Computed values

With transition-state theory on r²SCAN+rVV10, we obtain for the reaction O-[C3H9Si]* + Ru(EtCp)(NC4H4) → O-Ru(NC4H4)* + [C3H9Si]EtCp (Ru(EtCp)(NC4H4) = (ethylcyclopentadienyl)(pyrrolyl)ruthenium) at a full inhibitor layer of (dimethylamino)trimethylsilane (bound by SiMe3(NMe2) + H* → SiC3H9* + C2H7N; 2.8 per nm²), less one molecule per cell, on non-crystalline SiO2 with 4.1 surface OH groups per square nanometer (1.45 nm² supercell, gas pressure 10 Pa) (remark: not checked against measurements; a higher saddle may lie on the way; from a constrained structure, not a true saddle; one patch of a glass that a learned potential made; the slab has a lower form; with estimated vibrations) a log10 A (s⁻¹), reaction from the adsorbed state, 250 °C of 11.8 and a lg(k/s⁻¹) for the reaction starting from the adsorbed state, 250 °C of -25.5. With transition-state theory on r²SCAN+rVV10, we obtain for the reaction MoCl5 → MoCl5* (in which the surface's O-H bond parts) on GaN(0001) with a mixed 3:1 OH:H2O termination, one group on every top Ga atom (1.05 nm² supercell, gas pressure 10 Pa) (remark: this method missed its lab check on sticking probabilities; a lower, reacted state exists; from a constrained structure, not a true saddle; includes a surface proton's move; the polar slab has an unscreened field; the slab has a lower form; with estimated vibrations) a log10 A (s⁻¹), reaction from the adsorbed state, 250 °C of 12.5 and a lg(k/s⁻¹) for the reaction starting from the adsorbed state, 250 °C of -1.1. With transition-state theory on r²SCAN+rVV10, we obtain for the reaction [C6H6N]* + HfCl4 → Cl* + [C6H6N]HfCl3 at a full inhibitor layer of aniline (bound by aniline + OH* → C6H6N* + H2O; 4.9 per nm²) on OH-terminated wurtzite ZnO(0001) with a bridging hydroxyl density of 5.6 nm⁻² (1.44 nm² supercell, gas pressure 10 Pa) (remark: not checked against measurements; from a constrained structure, not a true saddle; the polar slab has an unscreened field; with estimated vibrations) a log10 A (s⁻¹), reaction from the adsorbed state, 250 °C of 11.6. With transition-state theory on r²SCAN+rVV10, we obtain for the reaction [C6H6N]* + HfCp2Cl2 → Cl* + [C6H6N]Hf(C5H5)2Cl* (HfCp2Cl2 = dichlorobis(cyclopentadienyl)hafnium) at a full inhibitor layer of aniline (bound by aniline → C6H6N* + ½ H2; 2.7 per nm²), less one molecule per cell, on clean tungsten (110) surface (1.48 nm² supercell, gas pressure 10 Pa) (remark: not checked against measurements; from a constrained structure, not a true saddle; with estimated vibrations) a log10 A (s⁻¹), reaction from the adsorbed state, 250 °C of 13.1 and a lg(k/s⁻¹) for the reaction starting from the adsorbed state, 250 °C of -3.8. Calculations on the reaction Hf(NMe2)4 → HfC6H18N3* + C2H6N* (Hf(NMe2)4 = tetrakis(dimethylamido)hafnium) at a full inhibitor layer of butanethiol (bound by BuSH → C4H9S* + ½ H2; 5.0 per nm²) on (2×1)-O/Mo(110) with 1/2 ML of O at 3-fold sites (1.82 nm² supercell, gas pressure 10 Pa) with transition-state theory on r²SCAN+rVV10 (remark: not checked against measurements; from a constrained structure, not a true saddle; the inhibitors move aside, over an unknown barrier; with estimated vibrations) yield a log10 A (s⁻¹), reaction from the adsorbed state, 250 °C of 7.8 and a lg(k/s⁻¹) for the reaction starting from the adsorbed state, 250 °C of -50.6. Calculations on the reaction Hf(NEtMe)4 → C12H31HfN4* + H* (by C-H scission, with the H going to the surface's N; Hf(NEtMe)4 = tetrakis(ethylmethylamido)hafnium) on distorted bare cubic TaN(100) surface (1.54 nm² supercell, gas pressure 10 Pa) with transition-state theory on r²SCAN+rVV10 (remark: this method missed its lab check on sticking probabilities; a structure isn't fully relaxed; the ideal slab's distortion is peculiar to this cell; with estimated vibrations) yield a log10 A (s⁻¹), reaction from the adsorbed state, 250 °C of 12.3 and a lg(k/s⁻¹) for the reaction starting from the adsorbed state, 250 °C of 3.9. With transition-state theory on r²SCAN+rVV10, we obtain for the reaction Mo(CO)6 → Mo(CO)5* + CO* at a full inhibitor layer of ethanethiol (bound by EtSH → C2H5S* + ½ H2; 5.0 per nm²) on bare TiN(100) slab (1.78 nm² supercell, gas pressure 10 Pa) (remark: not checked against measurements; its electronic state is in doubt; with estimated vibrations) a log10 A (s⁻¹), reaction from the adsorbed state, 250 °C of 10.6 and a lg(k/s⁻¹) for the reaction starting from the adsorbed state, 250 °C of -9.9. Calculations on the reaction [CH3O3S]* + HfCl4 → Cl* + [CH3O3S]HfCl3* at a full inhibitor layer of methanesulfonic acid (bound by MeSO3H → CH3SO3* + ½ H2; 5.7 per nm²), less one molecule per cell, on clean ruthenium (0001) surface (1.57 nm² supercell, gas pressure 10 Pa) with transition-state theory on r²SCAN+rVV10 (remark: not checked against measurements; from a constrained structure, not a true saddle; the top may be a constrained point on the way into the layer; with estimated vibrations) yield a log10 A (s⁻¹), reaction from the adsorbed state, 250 °C of 13.2. Calculations on the reaction O-H* + MoO2Cl2 → O-MoO2Cl* + HCl at a full inhibitor layer of octylphosphonic acid (bound by OctPO3H2 → OctPO3H2*; 4.5 per nm²), less one molecule per cell, on amorphous Al2O3 with 7.2 OH per nm² (1.11 nm² cell, gas at 10 Pa) with transition-state theory on r²SCAN+rVV10 (remark: not checked against measurements; from a constrained structure, not a true saddle; one patch of a glass that a learned potential made; the reference layer relaxed to a lower form; the slab has a lower form; the top may be a constrained point on the way into the layer; with estimated vibrations) yield a log10 A (s⁻¹), reaction from the adsorbed state, 400 °C of 13.0 and a lg(k/s⁻¹) for the reaction starting from the adsorbed state, 400 °C of 4.5. With transition-state theory on r²SCAN+rVV10, we obtain for the reaction O-H* + Hf(NMe2)4 → O-Hf(NMe2)3* + HNMe2 (Hf(NMe2)4 = tetrakis(dimethylamido)hafnium) at a full inhibitor layer of aniline (bound by aniline + OH* → C6H6N* + H2O; 3.3 per nm²), less one molecule per cell, on hexagonal La2O3(0001) surface with a hydroxyl density of 10.0 OH/nm² (1.20 nm² supercell, gas pressure 10 Pa) (remark: not checked against measurements; the slab has a lower form; the surface has many forms, and lower ones may exist; with estimated vibrations) a log10 A (s⁻¹), reaction from the adsorbed state, 250 °C of 9.2 and a lg(k/s⁻¹) for the reaction starting from the adsorbed state, 250 °C of -0.4. With transition-state theory on r²SCAN+rVV10, we obtain for the reaction [C6H5N]H* + Hf(NMe2)4 → [C6H5N]Hf(NMe2)3* + HNMe2 (Hf(NMe2)4 = tetrakis(dimethylamido)hafnium) at a full inhibitor layer of aniline (bound by aniline → C6H6N* + ½ H2; 3.7 per nm²) on clean copper (110) surface (1.08 nm² supercell, gas pressure 10 Pa) (remark: not checked against measurements; a lower path may exist; an unconfirmed saddle; with estimated vibrations) a log10 A (s⁻¹), reaction from the adsorbed state, 250 °C of 9.9 and a lg(k/s⁻¹) for the reaction starting from the adsorbed state, 250 °C of -8.4. With transition-state theory on r²SCAN+rVV10, we obtain for the reaction O-[C5H13O2Si]* + MoCl5 → O-MoCl4* + [C5H13O2Si]Cl* at a full inhibitor layer of trimethoxy(propyl)silane (bound by Si(nPr)(OMe)3 + H* → SiC5H13O2* + CH4O; 2.3 per nm²), less one molecule per cell, on m-ZrO2(-111) hydroxylated with 4.5 bridging OH nm⁻² (1.33 nm² supercell, gas pressure 10 Pa) (remark: not checked against measurements; an unconfirmed saddle; other bonds change too; with estimated vibrations) a log10 A (s⁻¹), reaction from the adsorbed state, 400 °C of 13.2 and a lg(k/s⁻¹) for the reaction starting from the adsorbed state, 400 °C of 6.5.